We ran DFT-PBE on NaNd(CO₃)₂ [Pmc2₁] and found that its crystallographic density D_x is 3.99 g/cm³ and its energy above the lowest-energy combination of other phases is -92 meV per atom.

When chalcopyrite CdSnP₂ [I4̄2d] is calculated with r2SCAN+rVV10, the crystallographic density D_x is 4.82 g/cm³, the energy above the lowest-energy combination of other phases is -31 meV per atom and the atomisation energy per atom is 3.14 eV atom⁻¹. When it is measured, the density is 4.86 g/cm³ (chalcopyrite, from lattice constants).